Simulation summary

Ba2 La1 O6 Ta1 (space group #148), zirconium on the lanthanum site (ZrLa), 1 out of 4
functional: GGA-PBEsol
substitution energy E_sub: 0.60 eV

Bi2 Pd3 S2 (space group #199), tin on the bismuth site (SnBi), 1 out of 8
functional: HSE
substitution energy E_sub: -0.18 eV

La3YPt8 (space group Cm), Ni substituting for Pt (site 1 of 4), 1 in 24
functional: GGA-PBEsol
substitution energy E_sub: 0.81 eV

NiAs-type TiSe (space group P63/mmc), Ge substituting for Ti, 1 in 18
functional: PET-MAD-S 1.6 (machine-learned potential)
substitution energy E_sub: 3.07 eV